DFT results

Calculations on NH3-mediated Si–N bond hydrolysis in Si(CH3)3–NHSiH3 (SiCN cluster model) in water (3 added explicit waters, c(etchant) = 1 mol/L, along the associative path) with LC-ωPBE-D3(BJ)/SMD//B3LYP-D4 (remark: this method missed its lab check; in ωB97M-V/SMD it lies below a neighboring minimum, so is no barrier from that side) yield a free energy of the second transition state (Si–N bond breaking and hydrogen transfer) with respect to the isolated reactants at 25 °C of 104.1 kJ mol⁻¹.

With PBE0-D3(BJ)/SMD//B3LYP-D4, we obtain for reaction of aqueous OH⁻ with the Si(OH)3–SbH2 cluster (Sb-doped Si model) breaking the Si–Sb bond (3 added explicit waters, c(etchant) = 1 mol/L, along the associative path) (remark: this method missed its lab check; in ωB97M-V/SMD it lies below a neighboring minimum, so is no barrier from that side) a Gibbs energy at 25 °C of the second transition state, where the silicon–antimony bond breaks, referenced to infinitely separated reactants of 4.7 kJ mol⁻¹.

With PBE0-D3(BJ)/SMD//B3LYP-D4, we obtain for the aqueous cleavage of the Si-O bond of SiF3-OSi(OH)3 (a cluster model of SiO2) by F⁻ (no further explicit waters, etchant at 1 mol/L, associative path) (remark: this method missed its lab check; no saddle was found, so a constrained structure stands in for it; in ωB97M-V/SMD it lies below a neighboring minimum, so is no barrier from that side; with so few waters the separated reactants lie too high, so the etchant seems too reactive) a Gibbs energy at 25 °C of the second transition state, where the silicon–oxygen bond breaks, referenced to infinitely separated reactants of 29.3 kJ mol⁻¹.

With ωB97M-V/C-PCM//B3LYP-D4, we obtain for the aqueous cleavage of the Si-Br bond of Si(SiH3)3-Br (a cluster model of silicon after a halogen's etch) by HF2⁻ (4 further explicit waters, etchant at 1 mol/L, associative path) (remark: this method missed its lab check; no saddle was found, so a constrained structure stands in for it) a Gibbs energy at 25 °C of the second transition state, where the silicon–bromine bond breaks, referenced to infinitely separated reactants of -15.6 kJ mol⁻¹.

Calculations on the splitting of YF2(H2O)-OY(OH)2(H2O) (Y2O3 model cluster) at the Y–O bond by H2O2 (its O–O bond remaining unbroken) under aqueous conditions (plus 3 explicit H2O, etchant conc. 1 M, route beginning with attachment of the incoming group to the metal) with ωB97M-V/SMD//B3LYP-D4 (remark: this method missed its lab check; in ωB97M-V/SMD it lies below a neighboring minimum, so is no barrier from that side; includes the metal's uptake of water; the metal may hold too few waters; forms with a further bridge, which can be much lower, were left out) yield a relative free energy of the second transition structure (H transfer) at 25 °C, with the sum of the isolated reactants set to zero of -86.0 kJ mol⁻¹ and a TS3 free energy referenced to the free reactants (H transfer, 25 °C) of -99.3 kJ mol⁻¹.

Calculations on aqueous Si-O scission with HF2⁻ as the etching species (Si(OH)2F-OSiH3 cluster for SiO2) (4 added explicit waters, c(etchant) = 1 mol/L, along the associative path) with LC-ωPBE-D3(BJ)/SMD//B3LYP-D4 (remark: this method missed its lab check; in ωB97M-V/SMD it lies below a neighboring minimum, so is no barrier from that side) yield a relative free energy of the second transition structure (H transfer) at 25 °C, with the sum of the isolated reactants set to zero of 32.5 kJ mol⁻¹.

With r2SCAN-D4/SMD//B3LYP-D4, we obtain for the aqueous HO2⁻ etch step that breaks the Zr-O bond of the ZrO2 model cluster Zr(OH)3-OZr(OH)3 but not the etchant's O-O bond (plus 3 explicit H2O, etchant conc. 1 M, route beginning with attachment of the incoming group to the metal) (remark: this method missed its lab check; in ωB97M-V/SMD it lies below a neighboring minimum, so is no barrier from that side; includes the metal's uptake of water; the metal may hold too few waters; forms with a further bridge, which can be much lower, were left out) a relative free energy of the second transition structure (H transfer) at 25 °C, with the sum of the isolated reactants set to zero of -121.3 kJ mol⁻¹.

With ωB97M-V/SMD//B3LYP-D4, we obtain for the aqueous cleavage of the Zn-O bond of Zn(OH)(H2O)2-OZn(OH)(H2O)2 (a cluster model of an oxide of In, Ga, Zn or Sn, such as IGZO or ITO) by NH2OH (by its O) (plus 3 explicit H2O, etchant conc. 1 M, route beginning with attachment of the incoming group to the metal) (remark: this method missed its lab check; includes the metal's uptake of water; the metal may hold too few waters; forms with a further bridge, which can be much lower, were left out) a Gibbs energy at 25 °C of the second transition state, where the zinc–oxygen bond breaks, referenced to infinitely separated reactants of 20.1 kJ mol⁻¹ and a G_rel of the product complex (25 °C, reference: infinitely separated reactants) of 8.7 kJ mol⁻¹.

With ωB97M-V/SMD//B3LYP-D4, we obtain for Ge-H bond oxidation by H2O2 in water (SiGe cluster model Ge(SiH3)2(OH)-H) (stepwise oxidative pathway, 1 M etchant, 3 added explicit waters) (remark: this method missed its lab check; probably too high, as this functional overestimates saddles with a long O-O bond) a Gibbs free energy of TS2 (H–O bond formation, Ge–H and O–O bond cleavage) relative to the separated reactants at 25 °C of 151.7 kJ mol⁻¹.

With r2SCAN-D4/SMD//B3LYP-D4, we obtain for the aqueous cleavage of the Si-O bond of Si(OSiH3)F2-OSiH3 (a cluster model of SiO2) by water (6 further explicit waters, in pure water, associative path) (remark: this method missed its lab check; in ωB97M-V/SMD it lies below a neighboring minimum, so is no barrier from that side) a Gibbs free energy of TS2 (2 H transfers) relative to the separated reactants at 25 °C of 11.7 kJ mol⁻¹.

With r2SCAN-D4/SMD//B3LYP-D4, we obtain for HF(aq) cleavage of Si-O in Si(C6H5)(OH)2-OSiH3, a model cluster for a low-k film or a monolayer of silane (3 added explicit waters, c(etchant) = 1 mol/L, along the associative path) (remark: this method missed its lab check; in ωB97M-V/SMD it lies below a neighboring minimum, so is no barrier from that side) a relative free energy of the second transition structure (H transfer) at 25 °C, with the sum of the isolated reactants set to zero of 33.2 kJ mol⁻¹.

With ωB97M-V/C-PCM//B3LYP-D4, we obtain for the oxidation of the In–Sb bond in the InSb cluster model InCl2(H2O)-SbH2 by Br2 in aqueous solution (stepwise oxidative pathway, 1 M etchant, 3 added explicit waters) (remark: this method missed its lab check; the vibrations don't confirm a saddle; includes the metal's uptake of water; the metal may hold too few waters) a Gibbs energy at 25 °C of the second transition state, where the indium–antimony bond breaks, referenced to infinitely separated reactants of -146.7 kJ mol⁻¹.

With LC-ωPBE-D3(BJ)/SMD//B3LYP-D4, we obtain for the aqueous cleavage of the Si-N bond of Si(CH3)2(NH2)-NHSiH3 (a cluster model of SiCN) by F⁻ with NH4⁺ (3 further explicit waters, etchant at 1 mol/L, its parts already together, associative path) (remark: this method missed its lab check; in ωB97M-V/SMD it lies below a neighboring minimum, so is no barrier from that side) a Gibbs energy at 25 °C of the second transition state, where the silicon–nitrogen bond breaks, referenced to infinitely separated reactants of 42.3 kJ mol⁻¹.

With r2SCAN-D4/SMD//B3LYP-D4, we obtain for the aqueous cleavage of the Si-O bond of Si(CH2CH2CF3)(OH)2-OSiH3 (a cluster model of a low-k film or a silane's monolayer) by H3PO4 (3 further explicit waters, etchant at 1 mol/L, associative path) (remark: this method missed its lab check; in ωB97M-V/SMD it lies below a neighboring minimum, so is no barrier from that side) a Gibbs energy at 25 °C of the second transition state, where the silicon–oxygen bond breaks, referenced to infinitely separated reactants of 67.2 kJ mol⁻¹.

Calculations on the aqueous cleavage of the Si-O bond of Si(OH)2-O in the ring Si(OH)2O(SiH2O) (a cluster model of strained SiO2) by two HF (3 more waters included explicitly, 1 mol dm⁻³ etchant with its components already associated, proceeds associatively) with ωB97M-V/SMD//B3LYP-D4 (remark: this method missed its lab check; in ωB97M-V/SMD it lies below a neighboring minimum, so is no barrier from that side) yield a ΔG_TS2 (Si-O breaking + 3 H transfers, T = 25 °C, relative to the free reactants) of -10.9 kJ mol⁻¹.

Calculations on the aqueous oxidation of the Si-H bond of Si(SiH3)(CH3)(OH)-H (a cluster model of silicon with carbon) by peracetic acid (stepwise oxidative pathway, 1 M etchant, 3 added explicit waters) with LC-ωPBE-D3(BJ)/SMD//B3LYP-D4 (remark: this method missed its lab check; in ωB97M-V/SMD it lies below a neighboring minimum, so is no barrier from that side) yield a Gibbs free energy of TS2 (2 H transfers) relative to the separated reactants at 25 °C of 79.1 kJ mol⁻¹.